First-principles data

formula & system & theory & remark & log10 of the forward rate constant in s⁻¹ (200 °C, per site at unit coverages) & log10 of the forward rate constant in s⁻¹ (300 °C, per site at unit coverages) & log10 of the forward rate constant in s⁻¹ (400 °C, per site at unit coverages) & log10 of the backward rate constant in s⁻¹ (300 °C, per site at unit coverages) \\
\hline
reaction Ru(dmbd)(CO)3* + O* → Ru(CH3C(CH)C(CH2)CH3)(CO)3* + OH* on Ru(10-15) & dmbd: 2,3-dimethylbutadiene & harmonic transition-state theory on r2SCAN+rVV10//rev-vdW-DF2 & the same calculation in rev-vdW-DF2 missed its lab check on barriers; only an estimate, as no saddle converged & -0.9 & 1.7 & 3.6 & -11.2 \\